## O_i at the (111) twin boundary in NiSi (MnP structure), 0.88 solute atoms per nm²
r²SCAN results
remark: not checked against measurements
segregation energy from the same sort of site in bulk NiSi (negative if bound) (most stable site): -1.97 eV

## capture of a free electron by vapor-phase Sb(OH)3 with dissociation to Sb(OH)2⁻ + OH
CCSD(T)//ωB97X-D3(BJ) results
remark: not checked against measurements
thermochemical threshold energy at 0 K: 2.83 eV

## B3-type GaN with cation-site occupancies of 12.5% Zn and 12.5% Hf, stress-free, one quasi-random Ga36Zn6Hf6N48 cell
GGA-PBEsol results
remark: not checked against measurements
energy relative to the wurtzite phase: -0.6 meV per formula unit

## cleavage of chlorine from surface-bound SiCl3, with SiCl2 and Cl both staying adsorbed, on TaSi2(10-12) terminated by silicon
harmonic transition-state theory on rev-vdW-DF2 results
remark: this method missed its lab check on barriers
log10 of the forward rate constant in s⁻¹ (200 °C): 10.4
log10 of the forward rate constant in s⁻¹ (300 °C): 10.8
log10 of the forward rate constant in s⁻¹ (400 °C): 11.1
log10 of the backward rate constant in s⁻¹ (300 °C, per site at unit coverages): 8.5

## an antiparallel bilayer of HfS2 with its upper layer shifted 5/12 of the cell's long diagonal from AbC CbA stacking, under a vertical pressure of 8 GPa, sites lettered from the bottom, anions in capitals, AbC AcB is at 1/3
r2SCAN+rVV10 results
remark: not checked against measurements
energy (enthalpy) relative to AbC AcB stacking: 30.02 meV per unit cell
interlayer spacing between the facing atomic planes: 2.583 Å
electrostatic potential step (vacuum above minus below): 6.6 mV

## CNH2 adsorbed on Al/Ni-terminated NiAl(110)
RPBE//rev-vdW-DF2 results
remark: the same calculation in rev-vdW-DF2 missed its lab check
formation energy (against CH4(g), NH3(g) and H2(g)): 2.50 eV

## gas-phase dissociative electron attachment e⁻ + SiMeF2 → SiMeF⁻ + F
PBE0-D3(BJ)//ωB97X-D3(BJ) results
remark: not checked against measurements
thermochemical threshold energy at 0 K: 4.70 eV

## Σ7 (111) twist grain boundary in fcc Au
PBEsol with spin–orbit coupling + Landauer transport results
remark: the same calculation in r2SCAN missed its lab check
specific resistance: 0.165 fΩ m²
mean electron reflection probability: 12.2 %
Landauer conductance per area: 0.7358 ×10¹⁵ S/m²

## TiN(100) (clean surface), reaction Ru(PhEt)(Et-chd) → Ru(PhEt)* + Et-chd* (Ru(PhEt)(Et-chd) = (1-ethyl-1,4-cyclohexadiene)(ethylbenzene)ruthenium) at a full inhibitor layer of trimethoxy(propyl)silane (bound by Si(nPr)(OMe)3 → SiC5H13O2* + CH3O*; 1.7 per nm²), less one molecule per cell,, 1.78 nm² cell
rev-vdW-DF2//r2SCAN+rVV10 results
remark: not checked against measurements; from a constrained structure, not a true saddle; the top may be a constrained point on the way into the layer
transition-state energy (relative to the separated reactants): 0.26 eV
shift of the transition-state energy by the inhibitor (inhibited less uninhibited surface, each at its best site): -0.13 eV

## isolated Nb⁰–Ir⁰ atom pair, lowest electronic state found
scalar-relativistic r2SCAN results
energy of the next electron configuration found above the lowest (1.4 Å apart): 0.27 eV
energy of the next electron configuration found above the lowest (1.5 Å apart): 0.29 eV
energy of the next electron configuration found above the lowest (1.6 Å apart): 0.30 eV
energy of the next electron configuration found above the lowest (1.8 Å apart): 0.29 eV
energy of the next electron configuration found above the lowest (2 Å apart): 0.27 eV

## Al(CH3)3Cl* → Al(CH3)2Cl* + CH3* on Al-terminated Al3Ti(110)
harmonic transition-state theory on rev-vdW-DF2 results
remark: this method missed its lab check on barriers; an adsorbate has partly split
log10 of the backward rate constant in s⁻¹ (300 °C, per site at unit coverages): 5.7

## c-BN, B_N center, in its lowest form at each charge
r²SCAN results
remark: not checked against measurements
transition level above valence band (-1/-2): 3.29 eV
pressure coefficient of the transition level's height above the valence band (-1/-2): 5 meV/GPa
pressure coefficient of the transition level's depth below the conduction band (-1/-2): -2 meV/GPa